DFT results

compound & space group & system & functional & remark & result \\
\hline
hexagonal gallium nitride & - & gallium on the nitrogen site, charge +1, spin 3/2, about C3v symmetry, nucleus: Ga with 4 Ga at 2.33 to 2.34 Å, part of the defect and with the most spin & PBEsol on HSE06 geometries & the isotropic part lacks core polarization & isotropic ⁶⁹Ga hyperfine coupling a -28.5 MHz; axial ⁶⁹Ga hyperfine coupling b (A∥ = a + 2b) 0.13 MHz \\
gas-phase ion-pair formation e⁻ + 1-C4F8 → CF2CFCF2⁺ + CF3⁻ + e⁻ & - & parent molecule: octafluoro-1-butene & ωB97M-V//ωB97X-D3(BJ) & not checked against measurements & thermochemical threshold energy at 0 K 9.64 eV \\
reaction MoCp2* → Mo(cyclo[CCHCHCHCH])(Cp)* + H* on Mo(110) & - & - & harmonic transition-state theory on r²SCAN+rVV10//rev-vdW-DF2 & the same calculation in rev-vdW-DF2 missed its lab check on barriers & log10 of the forward rate constant in s⁻¹ (200 °C) 5.1; log10 of the forward rate constant in s⁻¹ (300 °C) 6.5; log10 of the forward rate constant in s⁻¹ (400 °C) 7.5; log10 of the backward rate constant in s⁻¹ (300 °C, per site at unit coverages) -0.2 \\
a-InGaZnO (In:Ga:Zn = 1:3:6) & - & Zn atom (bonded to 4 O; 2.49 Å from the defect) at an O vacancy holding two H (charge 0; as two H on metals; the missing O was bonded to 1 In, 1 Ga and 2 Zn; nearest metals Ga at 1.8 Å, Zn at 1.8 Å, Zn at 2.5 Å, In at 2.9 Å and Zn at 3.5 Å) & r2SCAN & such values missed their lab check; a learned potential made the glass; includes a lasting rearrangement of the glass & quadrupole coupling C_Q of ⁶⁷Zn -18.0 MHz; field-gradient asymmetry η 0.67 \\
a shorted capacitor of polar (Pca21) Hf0.5Zr0.5O2 (111) between Ru(0001) electrodes & - & 6 cation planes thick, ordered alloy, hcp Ru strained to fit the film, abrupt single-domain model, polarization counted from cubic fluorite, with 1/2 O removed for each outermost cation at its top interface & TASK on r²SCAN+rVV10 geometries & not checked against measurements; such voltages were far off in lab checks, mostly with the wrong sign & built-in voltage (top electron barrier minus bottom, at zero displacement field) -0.29 V \\
GaAs(110) + 17.7 Cl/nm² (adsorbed on the bare surface) & - & A = 1.35 nm² per surface cell & r²SCAN+rVV10 & a rebuilt layer, which a real surface needn't reach; from a provisional projection & mean ICOHP of the intact back bonds to Ga before the modification (surface As bonded to 1 Cl of the added atoms) -5.55 eV; mean ICOHP of the intact back bonds to Ga after the modification (surface As bonded to 1 Cl of the added atoms) -4.92 eV \\
surface reaction CH$_3$N(C)CH$_3$(ads) + O(ads) → CH$_3$N(C)CH$_2$(ads) + OH(ads) on Ru(0001) & - & - & RPBE//rev-vdW-DF2 & - & activation barrier from the separately adsorbed reactants 1.62 eV \\
polar o-ZrO$_2$ co-doped with cation-site Nb (6.25%) and anion-site N (3.12%) & - & zero external stress, one Zr$_{30}$Nb$_2$O$_{62}$N$_2$ SQS supercell, one domain, index 1 for the long axis and 3 for the polar axis, pointing along P relative to fluorite & LDA & not checked against measurements & piezoelectric constant d33 -3.0 pm/V; piezoelectric constant d31 -1.4 pm/V; piezoelectric constant d32 -3.1 pm/V; piezoelectric constant d15 -2.8 pm/V; piezoelectric constant d24 9.9 pm/V; piezoelectric constant d33,f of a clamped film (along c) -4.55 pm/V \\
(0001)-oriented α-Al$_2$O$_3$ with a hydroxylated surface (15.3 bridging OH sites/nm²) & - & band of the O-H stretch of weakly hydrogen-bonded OH bonded to two Al (one mode per cell) at the reacting site after the step O-H* + O-HfCl3* → (O)2HfCl2* + HCl (earlier: HfCl4 binds at O-H and loses Cl as HCl), A$_{cell}$ = 1.4 nm² & r²SCAN+rVV10 & the product may have lower forms & mean length of the stretching bonds 0.969 Å; Cartesian force constant between the bond's two atoms (along the bond) 44.9 eV/Å²; hydrogen-bond length from H to Cl 2.29 Å \\
gas-phase ion-pair formation e⁻ + C5Me5 → C10H14⁺ (SMILES C=C1C(C)=C(C)C(C)=C1C) + H⁻ + e⁻ & - & parent molecule: pentamethylcyclopentadienyl radical & ωB97M-V//ωB97X-D3(BJ) & not checked against measurements & thermochemical threshold energy at 0 K 8.50 eV \\
H on O's site in a stack of monoclinic HfO2(010) between TiN(001) electrodes with 3.7 more O per nm² & - & 10.0 Å from the electrode's outer plane at interface 1, in the monoclinic HfO2, at a site bonded to 3 Hf, 9.4×10¹³ per cm² & HSE06 & one site in one model & charge state at the electrode's Fermi level 1 e; number of Bader electrons that the electrode gains from the defect 0.58; length of the H atom's shortest bond, to Hf 2.12 Å; Bader charge of the H atom -0.64 e \\
polar orthorhombic (Pca21) Hf0.5Zr0.5O2 with Mn on 3.12% of the cation sites and compensating vacancies on 1.56% of the O sites & - & stress-free, one quasi-random Zr16Hf15MnO63 cell, uniform polarization reversal with the polar and spacer layers swapping roles & PBEsol & not checked against measurements & energy of the reversed state relative to the start, with the dopants left in place 16.8 meV per formula unit; spontaneous polarization (half the charge switched along c) 51.3 μC/cm² \\
gas-phase reaction MoH2Cp2 + Si(OH)(NH2)3 → MoH2(OSi(NH2)3)Cp + CpH & - & second reactant: a molecular model of a silanol on nitride; surface modeled: silicon nitride & ωB97X-D3(BJ) & - & activation entropy at 298 K and 1 bar (from separated reactants, singlet path) -197.8 J/(mol K); zero-point contribution to the activation enthalpy (from separated reactants, singlet path) -6.3 kJ/mol \\
gas-phase reaction PtCl2(PMe3)2 → PtCl2(PMe3) + PMe3 & - & - & a collision-limit estimate on r²SCAN-D4//PBE0-D3(BJ) & not checked against measurements & log10 of an upper bound on the high-pressure rate constant in s⁻¹ (200 °C) -3.2; log10 of an upper bound on the high-pressure rate constant in s⁻¹ (300 °C) 0.8; log10 of an upper bound on the high-pressure rate constant in s⁻¹ (400 °C) 3.5 \\
Nb$_3$Al$_2$N & #213 & DFT-r2SCAN optimised crystal structure & r²SCAN + Boltzmann transport with a constant relaxation time & this method missed its lab check on Hall coefficients for a constant mean free path & ordinary weak-field Hall coefficient at 295 K (negative if electron-like) 2.76 ×10⁻¹⁰ m³/C \\
surface of dried amorphous SiO$_2$, with exposed Si atoms under strain and 1.4 free OH per square nanometre & - & C atom (in C5H5; bonded to H and 2 C, and to Si of the surface) of reacted MgCp2 (split into C5H5Mg (on O) and C5H5 (on Si)), surface coverage 0.69 nm⁻² & r²SCAN+rVV10 & one small patch, and a learned potential made the glass; the surface is metastable, as it has a lower form; other products may be lower & bond length C-H 1.10 Å; bond length C-C 1.48 Å; bond length C-Si (to the surface) 1.87 Å; height above the adsorbate-free surface's top heavy atom 0.1 Å \\
the intermediate in the aqueous cleavage of the Si-O bond of SiH3-OSiH3 (a cluster model of hydrogen silsesquioxane) by F⁻ & - & 3 further explicit waters, etchant at 1 mol/L, associative path; at this point: adduct & B3LYP-D4/C-PCM & - & Si-O distance (bond to the leaving group) 1.826 Å; Si-F distance (new bond) 1.822 Å; angle between the new bond and the bond to the leaving group 178 degrees \\
Au single atom on defective free-standing 1H-WSe$_2$ monolayer with a seven-atom vacancy (1 W + its 6 Se neighbours) & - & - & r²SCAN+rVV10 & this method missed its lab check; the empty opening is metastable & binding energy (at its deepest site, against the free atom, positive if bound) 5.53 eV; energy relative to bulk Au (at its deepest site) -1.71 eV; energy relative to an adatom on the pristine sheet (at its deepest site) -4.58 eV \\
reduced-density amorphous InGaZnO$_4$ (ρ = 5.53 g cm⁻³) & - & O atom (bonded to 2 In and 1 Ga; 3.53 Å from the defect) at an O vacancy holding one H (charge +1; as H on metal; the missing O was bonded to 3 In and 1 Zn; nearest metals In at 1.8 Å, In at 2.5 Å, In at 2.8 Å, In at 2.9 Å and Zn at 3.0 Å) & r2SCAN & not checked against measurements; a learned potential made the glass; without the cell's charged background, about 0.2 eV higher per unit of positive charge; with the core hole its sign may differ & initial-state O 1s binding-energy shift (relative to its element's mean in the defect-free film) 0.15 eV; initial-state O 1s binding-energy shift (relative to the same atom without the defect) -0.12 eV \\
Cu (copper) & #225 & (111) equi-biaxial tensile straining with free Poisson relaxation perpendicular to the plane & RPBE & past the first instability in r2SCAN & mean in-plane true stress (at 12% biaxial strain) 12.4 GPa; mean in-plane true stress (at 14% biaxial strain) 12.6 GPa; mean in-plane true stress (at 16% biaxial strain) 12.4 GPa; mean in-plane true stress (at 18% biaxial strain) 12.0 GPa \\
bare monoclinic HfO2(-111) & - & band of the rock of CH3 bonded to N (the 2nd highest in wavenumber of 3 such; 3 modes per cell) at the reacting site after the step SiMe3(NMe2) → SiMe3* + NMe2*, 1.3 nm² cell & PBEsol & not checked against measurements; the product may have lower forms & infrared intensity (per cell, field normal to the surface) 3.0 km/mol \\
wurtzite-structure GaN containing 12.5 at.% beryllium and 12.5 at.% hafnium relative to total cations & - & 0 GPa, Ga$_{36}$Be$_6$Hf$_6$N$_{48}$ quasirandom supercell, single configuration, one polar domain & r²SCAN+rVV10 & - & clamped-ion piezoelectric constant e33 -0.84 C/m²; internal-strain part of the piezoelectric constant e33 2.61 C/m²; clamped-ion elastic constant C33 436 GPa \\
substitutional fluorine impurity (F_O) in amorphous In-Ga-Zn-O of composition In:Ga:Zn = 2:1:3 & - & charge +1, as a fluoride ion, with F bonded to In at 2.17 Å, Zn at 2.38 Å, In at 2.42 Å & r2SCAN & a learned potential made the glass & highest harmonic wavenumber of the defect's atoms, with the host held 352 cm-1; Bader charge of that F -0.82 e \\
Pd$_2$Si (palladium silicide) & #189 & - & RPBE on rescaled r²SCAN geometries & not checked against measurements & bulk ballistic conductance per area at 300 K (along [1-100]) 0.355 ×10¹⁵ S/m² \\
Cu$_2$Al$_3$ & #164 & - & r²SCAN + Boltzmann transport with electron-phonon scattering & this method missed its lab check & phonon-limited resistivity at 295 K (along a) 6.12 μΩ cm; phonon-limited resistivity at 295 K (along c) 7.54 μΩ cm; phonon-limited resistivity at 295 K (from the conductivity's mean over directions) 6.53 μΩ cm; electron mean free path at 295 K, as ρλ over the phonon-limited resistivity 21.2 nm \\
amorphous MoO$_3$, OH coverage 4.1 nm⁻² (native MoOx model) & - & reaction [C6H6N]* + HfCl4 → Cl* + [C6H6N]HfCl3 at a full inhibitor layer of aniline (bound by aniline + OH* → C6H6N* + H2O; 2.7 per nm²), 1.46 nm² supercell, gas pressure 10 Pa & transition-state theory on optB88-vdW//r²SCAN+rVV10 & not checked against measurements; from a constrained structure, not a true saddle; one patch of a glass that a learned potential made; the products lie above the transition state; with estimated vibrations & log10 of the rate constant of the reaction from the adsorbed state in s⁻¹ (250 °C) -2.1 \\
CoSi$_2$ (cobalt disilicide) & - & (331) surface plane, fluorite-type, no reconstruction, stepped surface with (111) terraces ending in a full Si-Co-Si layer, edge termination ranked third in stability by PBEsol at the midpoint of the chemical potential range, minimum coordination number 4 (on Co), Si-deficient by 1 atom per period with respect to the crystal and its terraces & LDA on rescaled PBEsol geometries & not checked against measurements & surface energy (chemical potentials midway between the pure elements' limits) 2.61 J/m² \\
tetragonal Zr$_2$Cu & - & DFT-r2SCAN optimised crystal structure & r²SCAN with spin–orbit coupling + Boltzmann transport with a constant relaxation time & the same calculation in r2SCAN missed its lab check on Hall coefficients for a constant mean free path; the lattice has imaginary phonons at 295 K in one or more functionals; the mean Hall coefficient's sign depends on the scattering that is assumed & ordinary weak-field Hall coefficient at 295 K (negative if electron-like) (field along a) 0.936 ×10⁻¹⁰ m³/C; ordinary weak-field Hall coefficient at 295 K (negative if electron-like) (field along c) -1.44 ×10⁻¹⁰ m³/C; ordinary weak-field Hall coefficient at 295 K (negative if electron-like) (averaged over directions) 0.144 ×10⁻¹⁰ m³/C \\
atomic H adsorbed on Si-terminated C54-TiSi2(111) precovered with 8.8 Br per nm² & - & lateral cell area: 1.36 nm² & rev-vdW-DF2 & the surface itself rearranges; the layer has a lower arrangement that the search missed; the search may have missed a lower arrangement of the layer; may include a further rebuilding of the surface; the layer is metastable & shortest bond from adsorbate H to surface Si 1.61 Å; shortest bond from adsorbate H to surface Ti 1.89 Å \\
NiAl (nickel monoaluminide) & #221 & magnesium atom occupying an aluminum lattice site & PBEsol on r²SCAN geometries & not checked against measurements & solution energy (against bulk Mg and bulk Al) 1.01 eV \\
Mo replacing one Ni atom at a depth of 4.4 Å in Ni-terminated δ-Ni$_2$Si(100) & - & lattice parameters b < a < c & r²SCAN+rVV10 on rescaled rev-vdW-DF2 geometries & the same calculation in rev-vdW-DF2 missed its lab check on pure metals; the clean slab may be magnetic & substitution energy (Mo taken from solid Mo, Ni returned to ferromagnetic solid Ni) 1.20 eV \\
non-crystalline Ta$_2$O$_5$ with 4.7 surface OH groups per square nanometer & - & reaction O-H* + Ru(EtCp)(NC4H4) → O-Ru(EtCp)* + pyrrole (Ru(EtCp)(NC4H4) = (ethylcyclopentadienyl)(pyrrolyl)ruthenium), 1.27 nm² supercell, gas pressure 10 Pa & transition-state theory on HSE06-D3(BJ)//r²SCAN+rVV10 & not checked against measurements; one patch of a glass that a learned potential made; the slab has a lower form & Arrhenius activation energy of desorption of the gaseous product (250 °C) 0.91 eV; log10 of the rate constant of desorption of the gaseous product in s⁻¹ (250 °C) 8.5 \\